Simulation summary

## AlBN2 in #156, -1.5% biaxial strain in the (0001) plane
DFT (PBE) results
remark: without LO-TO splitting
highest phonon wavenumber at q = 0 (without LO–TO splitting): 1136 cm^-1